Computed values

- Sn3GaIn12 [P4/mmm, No. 123]: r²SCAN cell volume per atom 26.1 Å3/atom
- PtCs2Se2 [Immm, No. 71]: r2SCAN + SOC r2SCAN band gap with spin-orbit coupling 1.25 eV
- GaCu2S3 [Cc, No. 9]: r²SCAN cell volume per atom 18.2 Å3/atom
- Ca3InP3 [Pnma]: r²SCAN ratio of bulk modulus to shear modulus 1.56, longitudinal elastic wave velocity (v_l) 5.46 km/s, shear-wave speed c_s 3.21 km/s, v_m 3.56 km/s, Debye temperature 366 K, glass limit of κ_lat 0.79 W/(m K)